Simulation summary

Within r2SCAN+rVV10, pseudomorphic Zn/W(100) (remark: this method missed its lab check on wetting; the slab's magnetism may be an artefact) is found to have a layer 1 addition energy per atom, relative to the equilibrium bulk metal (negative: wets) of -1.45 eV, an energy per atom to add ML 2, referenced to strain-free bulk metal of 0.11 eV, an energy per atom to add ML 3, referenced to strain-free bulk metal of 0.12 eV, a change in surface energy on adding the first monolayer, relative to the bulk metal of -2.33 J/m2, a cohesive energy per atom of the first monolayer on the substrate, including film–substrate bonding, vs. free atoms (positive = bound) of 3.14 eV and an E_buried − E_overlayer per film atom, for the first monolayer under the top substrate layer of 2.48 eV.
A C atom (bonded to 2 O and C, and to N of the surface) of intact adsorbed CF3COOH on clean TiN(100) surface (surface coverage 0.86 nm⁻²) was studied in RPBE ΔSCF on r2SCAN+rVV10 geometries (remark: its lab check passed, but had no case like this; at best metastable, as a reacted form is lower), where its C 1s binding energy (referenced to the Fermi level, calibrated to one measured line) equals 289.14 eV.
a free-standing (01-11) film of 6 cation layers cut from hexagonal (P-3m1) La2O3 (hkl for a 3.9 × 3.9 × 6.1 Å cell, ε_biax = -2%, bare) was studied in HSE06 on r2SCAN+rVV10 geometries (remark: this method missed its lab check; the k-mesh can miss a band edge), where its ionization energy from the bulk VBM averaged over both surfaces equals 6.00 eV.
Within RPBE//r2SCAN+rVV10, the reaction Al* + 3 Hdmae(g) → Al vacancy holding 3 H + Al(dmae)3(g) (dmae = 2-dimethylaminoethoxide) at a top Al atom (originally bonded to 3 O) on clean (0001)-oriented α-Al2O3 slab (cell area 1.37 nm²) (remark: r2SCAN+rVV10 missed its lab check on which materials etch) is found to have an overall reaction energy per removed atom of -0.90 eV.
the gas-phase reaction SeCl(OH) → SeCl + OH was studied in a collision-limit estimate on r2SCAN-D4//PBE0-D3(BJ) (remark: not checked against measurements), where its upper bound on log10(k∞/s⁻¹) at 200 °C equals -12.5, its upper bound on log10(k∞/s⁻¹) at 300 °C equals -7.4 and its upper bound on log10(k∞/s⁻¹) at 400 °C equals -3.8.
Within r2SCAN meta-GGA, a free-standing 1.07 nm thick (0001) film of Ru (P63/mmc) (5 atomic layers, with 7.9 O atoms/nm² adsorbed in an ordered layer on the top face, 300 K, current along [11-20]) (remark: not checked against measurements) is found to have a width-normalised ballistic conductance for a chemical potential shift of -0.2 eV of 16.6 G₀/nm, a width-normalised ballistic conductance for a chemical potential shift of -0.1 eV of 16.2 G₀/nm, a width-normalised ballistic conductance for a chemical potential shift of +0.1 eV of 18.6 G₀/nm and a width-normalised ballistic conductance for a chemical potential shift of +0.2 eV of 19.1 G₀/nm.
Within PBE0-D3(BJ)/SMD//B3LYP-D4 with 12 explicit outer waters, the ligand substitution [Zr(OH)2(H2O)6]²⁺ + H2O2 ⇄ [Zr(O2)(H2O)6]²⁺ + 2 H2O in aqueous medium (ligand, in any protonation state: peroxide) (remark: not checked against measurements, and ωB97M-V/SMD's mean absolute error on binding constants is 1.8 log units) is found to have a log10 equilibrium constant (25 °C) of 8.1.
the reaction ZnO(g) → Zn(g) + O(g) was studied in B2GP-PLYP-D3(BJ)//ωB97X-D3(BJ) (remark: not checked against measurements; the neutral has a lower form), where its bond dissociation energy D_0 equals 1.06 eV.
Within r2SCAN + SOC + Boltzmann transport with a constant mean free path, Tl2Au (I4/mcm, No. 140) (after r2SCAN structural relaxation) (remark: the same calculation in r2SCAN missed its lab check) is found to have an ordinary R_H at 295 K (H ∥ a, low-field limit, negative if electron-like) of -2.78 ×10⁻¹⁰ m³/C, a 295 K low-field ordinary Hall coefficient (B along c, electrons negative, holes positive) of -0.166 ×10⁻¹⁰ m³/C and a 295 K ordinary Hall coeff. (low field, avg. over directions, − for electrons, + for holes) of -1.91 ×10⁻¹⁰ m³/C.
The reaction O-[C3H9Si]* + SiH(NMe2)3 → O-SiH(NMe2)2* + [C3H9Si]NMe2 (SiH(NMe2)3 = tris(dimethylamino)silane) at a full inhibitor layer of (dimethylamino)trimethylsilane (bound by SiMe3(NMe2) + H* → SiC3H9* + C2H7N; 2.8 per nm²) on non-crystalline SiO2 with 4.1 surface OH groups per square nanometer (supercell area of 1.45 nm²) was studied in rev-vdW-DF2//r2SCAN+rVV10 (remark: not checked against measurements; one patch of a glass that a learned potential made; the slab has a lower form), where its E_TS relative to the separated reactants equals 2.23 eV, its activation barrier relative to the adsorbed state equals 2.78 eV, its reaction energy with the products still adsorbed, referenced to the separated reactants equals 1.78 eV and its energy of the separated products relative to the separated reactants equals 0.04 eV.
Within r2SCAN-D4//ωB97X-D3(BJ), the gas-phase dissociation AlH2(NHMe) → AlH2 + NHMe (remark: not checked against measurements) is found to have a bond dissociation energy D_0 of 4.05 eV.
an isolated system of one neutral boron atom and one neutral lanthanum atom (lowest state found, referenced to the free atoms) was studied in scalar-relativistic CCSD(T) (remark: not checked against measurements; less sure, as one determinant describes the pair poorly), where its E_int at R = 0.5 Å equals 604.2 eV.
The removal of one surface atom as In(g) on initially bare InP(110), after adsorbing 2.0 HF per nm² (1.47 nm² cell) was studied in r2SCAN+rVV10 (remark: not checked against measurements; a rebuilt layer, which a real surface needn't reach; an upper bound), where its lowest removal energy found among the sites, with any ligands supplied by the surface equals 4.95 eV.
A surface Ni atom (bonded to 4 Si, and to Cl and Mo of the adsorbate; 0.3 Å above the adsorbate-free surface's top heavy atom) beside intact adsorbed MoOCl4 on bare Pnma-NiSi(010) (shortest cell edge along b) (surface coverage 0.89 nm⁻²) was studied in r2SCAN ΔSCF on r2SCAN+rVV10 geometries (remark: its lab check passed, but had no case like this; the thin slab distorts; the surface is metastable, as it has a lower form; its calibration, in a metal, may not carry over; at best metastable, as a reacted form is lower), where its Ni 2p3/2 binding energy (referenced to the Fermi level, calibrated to one measured line) equals 852.98 eV.
the gas-phase dissociative electron attachment e⁻ + GaMeEt → GaEt + CH3⁻ was studied in B2GP-PLYP-D3(BJ)//ωB97X-D3(BJ) (remark: not checked against measurements), where its thermochemical threshold at 0 K equals 1.48 eV.
An ordered monolayer of the carboxylic acid C11H5F17O2 (R-COOH → RCOO* + H*, R = 1H,1H,2H,2H-perfluorodecyl, H* on a surface anion) on bare monoclinic WO3(001) (1.84 molecules per nm², 1 per cell) was studied in rev-vdW-DF2 (remark: this kind of calculation missed its lab check; such tilts were far too large; protons moved, so the layer isn't quite the equation's product), where its polar angle of the tail axis measured from the substrate normal equals 63 degrees.
thermal ALD of TiSi2 on Si-terminated C54-TiSi2(111) from Ti(CH3)2Cp2, then SiHCl3, then H2 (doses: 10 Pa for 2 s then 100 Pa for 10 s then 100 Pa for 10 s, with 5 s purges) was studied in a mean-field microkinetic model on r2SCAN+rVV10//rev-vdW-DF2 (worse than guessing on published processes) (remark: this model missed its lab check; the model has no sink for the precursor's carbon, so any that stays limits growth; saturation is unsure, as dense layers rebuild the surface; etching, with solid SiC favoured; that may be false, as this functional puts deposition too far uphill), where its net Si gain per ALD cycle at a substrate temperature of 300 °C equals -0.90 atoms/nm² and its net Ti gain per ALD cycle at a substrate temperature of 300 °C equals -0.45 atoms/nm².
the surface dissociation step CH3CH2CHC* + * → CH3CHCHC* + H* on Co/Si-terminated CoSi(100) was studied in optB88-vdW//rev-vdW-DF2 (remark: not checked against measurements), where its reaction energy at infinite separation of the adsorbed species equals 0.14 eV.
the aqueous oxidation of the Si-Si bond of SiH-Si under the dimer of a nine-atom cage cut from Si(100) and capped with H (a cluster model of silicon) by H2O2 (3 further explicit waters, etchant at 1 mol/L, multistep oxidation) was studied in PBE0-D3(BJ)/SMD//B3LYP-D4 (remark: this method missed its lab check; in ωB97M-V/SMD it lies below a neighboring minimum, so is no barrier from that side), where its free energy of TS1 with respect to the isolated reactants at 25 °C (Si–O formation with 2 H transfers) equals 88.2 kJ/mol.
wurtzite AlN doped with 16.7% Y on the cation sites ((0001) thin film under +2% biaxial strain, one quasirandom Al40Y8N48 supercell) was studied in r2SCAN meta-GGA (remark: not checked against measurements), where its √(C_33^D/ρ) equals 9.08 km s⁻¹.
Within LAK on r2SCAN geometries, an O atom (bonded to 3 In and 1 Zn; 3.21 Å from the defect) at interstitial H (charge +1; as a hydroxyl; nearest metals Zn at 2.4 Å, In at 2.5 Å, In at 2.7 Å, Ga at 3.0 Å and In at 3.0 Å) in amorphous In-Ga-Zn-O (In:Ga:Zn = 3:1:2) (remark: such values missed their lab check; a learned potential made the glass) is found to have a C_Q (e²qQ/h) of ¹⁷O of 2.72 MHz.
The reaction SiH2Cl2(g) → SiH2Cl* + Cl* (dissociative adsorption; SiH2Cl goes to the Ge atom and Cl to the Si atom) at the two atoms of one dimer (bare Si and bare Ge) on (001)-(2×1) surface of Si0.75Ge0.25 strained to silicon (−1.0%), hydrogen-terminated away from the reaction site (surface supercell of 2.36 nm²) was studied in ωB97M-V//r2SCAN+rVV10 (remark: not checked against measurements; one random arrangement of the alloy), where its pre-reaction adsorption energy, negative when bound equals -0.55 eV and its product energy referenced to the separated reactants equals -2.27 eV.
Within r2SCAN meta-GGA, an O atom (bonded to 1 In and 3 Zn; 3.22 Å from the defect) at an O vacancy (charge +2; the missing O was bonded to 1 In and 3 Zn; nearest metals In at 1.6 Å, Zn at 2.5 Å, Zn at 2.5 Å, Zn at 2.7 Å and Ga at 3.0 Å) in amorphous In-Ga-Zn-O (In:Ga:Zn = 1:1:4) (remark: such values missed their lab check; a learned potential made the glass) is found to have a C_Q (e²qQ/h) of ¹⁷O of -2.48 MHz and an EFG tensor asymmetry of 0.82.
Within r2SCAN meta-GGA, interstitial F in IrO2 (P42/mnm) (under 1 bar each of HF and H2, if no compound forms) (remark: not checked against measurements) is found to have a log10 of the fluorine solubility (atoms per host atom) at 100 °C of -67.7, a log10 of the fluorine solubility (atoms per host atom) at 400 °C of -39.7 and a log10 of the fluorine solubility (atoms per host atom) at 800 °C of -26.6.
the •Si≡O3 defect near the interface of SiO2 on Si-strained Si0.75Ge0.25(001) (3.6 Å into the amorphous SiO2 from interface 2, total charge 0, reaction: Si-H + H′2 → Si-H′ + HH′) was studied in HISS + transition-state theory with a kT/h prefactor (remark: one path at one site in one model; the same calculation in HSE06 missed its lab check), where its lg(k_f/s⁻¹), ZPE-corrected, at 125 °C equals -18.8, its lg(k_f/s⁻¹), ZPE-corrected, at 400 °C equals -5.6, its log10 of the ZPE-corrected reverse rate constant in s⁻¹ at 125 °C equals -23.9 and its log10 of the ZPE-corrected reverse rate constant in s⁻¹ at 400 °C equals -8.6.
Within rev-vdW-DF2, gaseous Cd2I4 in the saturated vapor over solid CdI2 (layered structure, space group P-3m1, 1 formula unit per primitive cell) (remark: this method missed its lab check on differences between like compounds; melting and decomposition are ignored; this functional's sublimation energies depend on the pseudopotentials) is found to have an amount fraction at the temperature at which the equilibrium vapour pressure is 1 Torr of 0.0050.
Within rev-vdW-DF2, Ag_Al in Al3Ta(110) (Al termination, depth 5.3 Å) (remark: this method missed its lab check on pure metals) is found to have an energy to replace one aluminum atom with silver using the elemental solids as reservoirs of 0.91 eV.
Within HSE06 on r2SCAN+rVV10 geometries, monoclinic (P21/c) HfO2 with Ca on 6.25% of the cation sites and compensating vacancies on 3.12% of the O sites (stress-free, one quasi-random Hf30Ca2O62 cell) (remark: not checked against measurements) is found to have a highest occupied energy level vs. that of the polar Pca2_1 polymorph, aligned on the anions of 0.04 eV and an E_CBM − E_CBM(polar Pca21 phase), aligned at the anions of -0.01 eV.
the aqueous Si-Si cleavage reaction between HF and the Si(OH)2F-SiH3 cluster model of silicon (3 added explicit waters, c(etchant) = 1 mol/L, along the associative path) was studied in B3LYP-D4/C-PCM (remark: this method missed its lab check), where its rise in G at 25 °C evaluated between the same two points as the ωB97M-V barrier equals 102.0 kJ/mol.
Within HSE06-D3//r2SCAN+rVV10, H2Se on clean Ge(100)-p(2×2) with buckled dimers (associative (non-dissociative) adsorption at 0.78 nm⁻²) (remark: the same calculation in r2SCAN+rVV10 missed its lab check; at best metastable, as a reacted form is lower in r2SCAN+rVV10) is found to have an electronic adsorption energy ΔE_ads, exothermic negative of -0.96 eV.
Within rev-vdW-DF2, an adatom of Al on free-standing monolayer 1T-ZrSe2 (remark: depends on the cell's size; not checked against measurements) is found to have an E_f(q = 0), μ_Al = μ(fcc Al) of 0.62 eV.
Within r2SCAN meta-GGA, a Zn atom (bonded to 3 O and 1 H; to 3 O without the defect; 1.95 Å from the defect) at interstitial H (charge -1; as H on metal; nearest metals Zn at 1.6 Å, Zn at 1.8 Å, Zn at 1.9 Å, Zn at 3.3 Å and Zn at 3.4 Å) in amorphous Ga-Zn-O with Ga:Zn = 1:5 (remark: not checked against measurements; a learned potential made the glass; usually not the lowest form at this charge; without the cell's charged background, about 0.2 eV higher per unit of positive charge; with the core hole its sign may differ) is found to have an initial-state Zn 1s core-level binding energy shift relative to the Zn average in the defect-free film of 0.10 eV and an initial-state Zn 1s core-level binding energy shift relative to the same atom in the defect-free structure of -0.45 eV.